When GeSi in Pmma is calculated with r²SCAN, the second-order elastic constant C44 is 75.2 GPa, the second-order elastic constant C55 is 75.3 GPa and the second-order elastic constant C66 is 47.6 GPa.
We ran r2SCAN+rVV10 shifted to the HSE06 gap on PbPdPaSe3 in P2_1/m and found that its refractive index in the long-wavelength limit is 3.05, its high-frequency relative permittivity is 9.28, its real refractive index (589 nm) is 3.10, its long-wavelength birefringence is 0.222, its birefringence Δn at 589 nm is 0.571 and its threshold energy for direct absorption of 1 per micrometer is 1.68 eV.
When Tb12Os5C15 in P-62m is calculated with r²SCAN, the dNN(C–C) is 1.33 Å, the Os–C nearest-neighbor distance is 1.86 Å and the Tb–C nearest-neighbor distance is 2.40 Å.
When Li2Fe(CO3)(PO4) in P-1 is calculated with r2SCAN+U, the splitting between the top valence band and the next same-spin band is 0.03 eV.
We ran r²SCAN on Rh5Ge2As in Pbam and found that its ρ × λ (worst axis) is 37.9 ×10⁻¹⁶ Ω m².
We ran r2SCAN+rVV10 shifted to the HSE06 gap on C10H8BrN3O2 in P-1 and found that its threshold energy for direct absorption of 1 per micrometer is 3.40 eV, its computed E_onset − Eg is 0.04 eV, its threshold energy for direct absorption of 10 per micrometer is 3.40 eV, its α_direct at λ = 589 nm is 0.00 per μm and its theoretical maximum power conversion efficiency of a 0.5 μm thick solar cell from direct absorption is 1.7 %.
When As5Te7I in Cm is calculated with r2SCAN+rVV10, the electric field gradient (EFG) Vzz at iodine nuclei is 69.4 ×10²¹ V/m², the asymmetry parameter η of the I EFG tensor is 0.31, the I quadrupolar coupling magnitude is 1155 MHz and the maximum iodine nuclear quadrupole resonance (NQR) frequency is 340 MHz.
When La2MnIn8 in P4/mmm is calculated with r²SCAN, the average volume of lanthanum atoms by Bader partitioning is 23.6 Å³, the average volume of manganese atoms by Bader partitioning is 16.1 Å³ and the average volume of indium atoms by Bader partitioning is 27.8 Å³.